Compound & Space group & Functional & Remark & Result \\
\hline
Ti$_{4}$PdS$_{8}$ & I-4m2, tetragonal & MACE-MPA-0 (machine-learned potential) & - & elastic stiffness c11 92.80 GPa; elastic stiffness c12 39.56 GPa; elastic stiffness c13 76.05 GPa; elastic stiffness c33 53.64 GPa; elastic stiffness c44 27.19 GPa \\
Rb2OsO4 & I-42m & MACE-MPA-0 (machine-learned potential) & doubtful: it relaxed to a cell whose proportions differ from the given one's by over 8% & elastic stiffness c11 32.97 GPa; elastic stiffness c12 14.95 GPa; elastic stiffness c13 7.94 GPa; elastic stiffness c33 14.70 GPa; elastic stiffness c44 0.29 GPa \\
KHBr$_{2}$ & P6$_{3}$/mmc, hexagonal & MACE-MPA-0+D3(BJ) (machine-learned potential) & - & elastic stiffness c11 12.65 GPa; elastic stiffness c12 8.33 GPa; elastic stiffness c13 12.26 GPa; elastic stiffness c33 27.13 GPa; elastic stiffness c44 -0.79 GPa \\
Cs$_{4}$ZnAs$_{2}$ & R-3m, rhombohedral & PET-OMat-S (machine-learned potential) & - & elastic stiffness c11 14.83 GPa; elastic stiffness c12 10.54 GPa; elastic stiffness c13 6.19 GPa; elastic stiffness c33 25.82 GPa; elastic stiffness c44 -2.38 GPa \\
LuTaO$_{4}$ & I4$_{1}$/a, tetragonal & MACE-MPA-0 (machine-learned potential) & - & elastic stiffness c11 277.6 GPa; elastic stiffness c12 131.2 GPa; elastic stiffness c13 70.90 GPa; elastic stiffness c33 224.4 GPa; elastic stiffness c44 24.16 GPa \\
CaFeSn$_{3}$ & I4mm, tetragonal & MACE-MPA-0 (machine-learned potential) & - & elastic stiffness c11 93.90 GPa; elastic stiffness c12 21.94 GPa; elastic stiffness c13 42.93 GPa; elastic stiffness c33 82.15 GPa; elastic stiffness c44 -0.49 GPa \\
Ni$_{2}$AuCu & I-4m2, tetragonal & DFT (r2SCAN) & doubtful & elastic stiffness c11 -127.7 GPa; elastic stiffness c12 509.8 GPa; elastic stiffness c13 159.2 GPa; elastic stiffness c33 235.6 GPa; elastic stiffness c44 68.65 GPa \\
VGaO3 & P63/mmc & DFT (PBEsol) & doubtful: the cell is unstable against strain in DFT & elastic stiffness c11 227.9 GPa; elastic stiffness c12 305.7 GPa; elastic stiffness c13 138.9 GPa; elastic stiffness c33 293.8 GPa; elastic stiffness c44 91.08 GPa \\
Cs$_{2}$RbNbOF$_{5}$ & I4mm, tetragonal & SevenNet-0 (machine-learned potential) & - & elastic stiffness c11 38.41 GPa; elastic stiffness c12 28.49 GPa; elastic stiffness c13 11.81 GPa; elastic stiffness c33 51.55 GPa; elastic stiffness c44 -4.03 GPa \\
Cs$_{2}$LiAlH$_{6}$ & Fm-3m, cubic & hybrid DFT (HSE06) & - & elastic stiffness c11 19.71 GPa; elastic stiffness c12 29.16 GPa; elastic stiffness c44 29.37 GPa \\
MgTi$_{4}$Rh$_{5}$ & P4/mmm, tetragonal & PET-OMat-S (machine-learned potential) & - & elastic stiffness c11 152.8 GPa; elastic stiffness c12 182.0 GPa; elastic stiffness c13 131.0 GPa; elastic stiffness c33 193.9 GPa; elastic stiffness c44 57.42 GPa \\
Ca$_{2}$PdH$_{4}$ & I4/mmm, tetragonal & PET-OMAD-S (machine-learned potential) & - & elastic stiffness c11 92.25 GPa; elastic stiffness c12 25.62 GPa; elastic stiffness c13 29.47 GPa; elastic stiffness c33 82.17 GPa; elastic stiffness c44 -4.68 GPa \\
YPo & Fm-3m, cubic & PET-MAD-S 1.6 (machine-learned potential) & - & elastic stiffness c11 120.3 GPa; elastic stiffness c12 15.35 GPa; elastic stiffness c44 -2.41 GPa \\
SrCa$_{2}$Ga$_{9}$ & R-3m, rhombohedral & PET-OMat-S (machine-learned potential) & - & elastic stiffness c11 68.23 GPa; elastic stiffness c12 28.14 GPa; elastic stiffness c13 27.61 GPa; elastic stiffness c33 74.90 GPa; elastic stiffness c44 -2.24 GPa; highest Gamma-point phonon wavenumber of the calculated cell 192.4 cm⁻¹ \\
Ni$_{2}$Sn$_{3}$ & R-3c, rhombohedral & DFT (r2SCAN) & doubtful: the cell is unstable against strain in DFT & elastic stiffness c11 92.56 GPa; elastic stiffness c12 110.1 GPa; elastic stiffness c13 84.66 GPa; elastic stiffness c33 121.1 GPa; elastic stiffness c44 38.82 GPa \\
Nb$_{4}$SbSe$_{8}$ & F-43m, cubic & PET-MAD-S 1.6 (machine-learned potential) & - & elastic stiffness c11 65.12 GPa; elastic stiffness c12 47.54 GPa; elastic stiffness c44 -89.79 GPa \\